Simulation summary

compound; symmetry; case; method; theoretical band gap [eV]
AgZnGaSe3; P1; -; HSE06 hybrid DFT; 1.08
Sc3AuO6; P-1; (100) surface, 12.7 Å film; N12-SX; 3.86
Cd2Hg2STe3; Cm; -; HISS; 0.59
LaTl2BiSe4; P2/m; -; GW (G0W0@r²SCAN); 1.14